DFT results

DFT (r2SCAN) predicts that SrHfSiO5 [C2/c] has an elastic tensor component C$_{46}$ of 24.4 GPa.

DFT (r2SCAN) predicts that Al$_9$Ir$_3$Y$_2$ [Cmcm, #63] has a CIE L* of 74, an a* of -3, a color parameter b* of -1 and a chroma in the CIE L*a*b* colour space of 3.

DFT (r2SCAN) predicts that Al$_2$Au$_4$Sr [I4/mmm, #139] has a mean Bader atomic volume of strontium of 16.2 Å3, a mean Bader atomic volume of gold of 24.1 Å3 and a mean Bader atomic volume of aluminum of 10.3 Å3.

DFT (r2SCAN) gives Ge$_3$RhV$_{12}$ [Pmmm, #47] a density of states at the Fermi level of 0.99 per eV per atom.